A Vac_{Cu}^0 center in TiCuAl2 (space group P4/mmm) (relative to the pure elements, supercell of 32 atoms) was studied in GGA-PBEsol, where its energy of formation equals 0.51 eV.
Within GGA-PBEsol, a Vac_{Mg}^0 center in Cs2Mg2Br3I3 (space group P-6m2) (relative to the pure elements, supercell of 30 atoms) is found to have an energy of formation of 5.01 eV.
Within MACE-MPA-0 (machine-learned potential), a neutral N vacancy (site 8 of 8) in SnGe2Si3N8 (space group Pm) (28-atom cell, from the pure elements) is found to have an energy of formation of 4.44 eV.
A neutral Au vacancy (6-fold site) in Au2S3I (space group R-3m) (24-atom cell, from the pure elements) was studied in GGA-PBEsol, where its energy of formation equals -0.25 eV.
Within PET-OMAD-S (machine-learned potential), a neutral P-on-Au antisite (3-fold site) in Au2PbP2 (space group Cmcm) (30-atom cell, from the pure elements) is found to have an energy of formation of 0.91 eV.
Within LAK, an Al_{Ni}^0 center in NiAg2Al3 (space group P4/mmm) (relative to the pure elements, supercell of 24 atoms) (remark: doubtful: it includes the strain energy of another functional's geometry) is found to have an energy of formation of 2.82 eV.
A Pt_{S}^0 center in KPt2S3 (space group R-3m) (relative to the pure elements, supercell of 24 atoms) was studied in r²SCAN, where its energy of formation equals 2.67 eV.
Within rev-vdW-DF2, a Mo_{Te}^0 center (next to 3 Mo) in ordered W0.5Mo0.5Te2 (space group P-6m2) (relative to the pure elements, supercell of 24 atoms) is found to have an energy of formation of 4.20 eV.
A Vac_{S}^0 center (site 1 of 4) in NbWMo2S8 (space group Pmm2) (relative to the pure elements, supercell of 24 atoms) was studied in rev-vdW-DF2 (remark: doubtful: it includes the strain energy of another functional's geometry), where its energy of formation equals 3.33 eV.
A neutral O vacancy (next to 1 Hf and 2 Zr) in Hf2ZrTiO8 (space group Pm) (24-atom cell, from the pure elements) was studied in r2SCAN+D3(BJ)-ATM (remark: doubtful: it includes the strain energy of another functional's geometry), where its energy of formation equals 6.20 eV.
Within GGA-PBE, a neutral S vacancy (site 3 of 3) in Cd6S3SeTe2 (space group P3m1) (36-atom cell, from the pure elements) is found to have an energy of formation of 2.41 eV.
Within MACE-MPA-0 (machine-learned potential), a Ge_{Co}^0 center (6-fold site) in Ti4Co7Ge6 (space group Im-3m) (relative to the pure elements, supercell of 34 atoms) is found to have an energy of formation of 3.68 eV.